First-principles data

crystal, symmetry, case, method, remark, result
triniobium aluminide (Nb₃Al), #223, "freestanding [110]-oriented nanowire, 0.92 nm in diameter,, modeled as a periodic Al₇Nb₂₁ cell of 28 atoms", RPBE on rescaled r²SCAN geometries, functionals differ widely on its moments, highest atom-resolved magnetic moment 0.16 Bohr magnetons; minimum atomic magnetic moment m_min (negative when opposite to the largest moment) -0.02 Bohr magnetons; signed sum of atomic magnetic moments in the 28-atom cell 0.69 Bohr magnetons
titanium nitride (TiN), #225, "cleavage along a (100) plane decorated with B interstitials, B at 2.79 atoms per nm² = 1 per 4 primitive cells of the plane, no net charge, fracture between atomic planes spaced 2.12 Å, Ti+N-terminated on both sides", DFT (r2SCAN), -, maximum local magnetic moment at large rigid separation 0.15 Bohr magnetons
titanium disilicide (TiSi₂), #63, "freestanding [100]-oriented nanowire, 1.47 nm in diameter,, modeled as a periodic Ti₁₄Si₂₈ cell of 42 atoms", PBEsol on rescaled r²SCAN geometries, "functionals differ widely on its moments; its moments gain little, and may vanish with more k-points", highest atom-resolved magnetic moment 0.00 Bohr magnetons
tantalum arsenide (TaAs), #109, "self-supporting film (orientation (001), thickness 2.34 nm), 16 atomic planes, top and bottom surfaces differ, upper one terminated by Ta", RPBE on rescaled r²SCAN geometries, a lower magnetic state may have been missed; the relaxation wasn't fully converged, highest atom-resolved magnetic moment 0.67 Bohr magnetons; minimum atomic magnetic moment m_min (negative when opposite to the largest moment) -0.01 Bohr magnetons; signed sum of atomic magnetic moments in the 16-atom cell 0.69 Bohr magnetons
OsSi, Pm-3m, "free-standing 0.81 nm diameter [100] nanowire, 12 atoms per repeat, as Os6Si6", DFT (r2SCAN), "magnetic here, unlike the bulk, perhaps spuriously; functionals differ widely on its moments; its moments gain little, and may vanish with more k-points", highest atom-resolved magnetic moment 0.18 Bohr magnetons; minimum atomic magnetic moment m_min (negative when opposite to the largest moment) -0.01 Bohr magnetons; signed sum of atomic magnetic moments in the 12-atom cell 0.59 Bohr magnetons
molybdenum disilicide (MoSi₂), #139, "cleavage along a (001) plane doped with V at Mo sites, C11b-type structure, V coverage 2.44 nm⁻² (1 per 4 in-plane primitive cells), neutral supercell, cut across a 1.33 Å interplanar gap, both faces Si-terminated", DFT (r2SCAN), -, max. atomic magnetic moment (rigid opening displacement δ = 2.2 Å) 0.76 Bohr magnetons; maximum local magnetic moment at large rigid separation 0.84 Bohr magnetons